{"compound": "α-GeSe", "space_group": "Pnma", "method": "the single-layer tool (HSE06, on r2SCAN+D4's structure)", "band gap of a free layer in HSE06 [eV]": 1.97}
{"compound": "rhombohedral Sb2Te3", "space_group": "R-3m", "method": "HSE", "band gap of a free layer in HSE06 [eV]": 1.11}